Compound, System, Functional, Remark, "Substitutional formation energy E_f (μ_I from gaseous HI minus 1/2 H₂, μ_Mo from bulk solid Mo) [eV]", Energy of the impurity at this site relative to the same kind of site 4.6 Å deep (negative means more stable here) [eV]
Mo/Si-terminated tetragonal MoSi₂(110) with one Mo atom at 2.3 Å depth replaced by I, I displaced from the lattice site after relaxation, RPBE on rescaled rev-vdW-DF2 geometries, "the same calculation in rev-vdW-DF2 missed its lab check on pure metals; a host atom moved far off its site; metastable, as a structure with a displaced host atom lies over 1 eV lower", 6.34, -2.09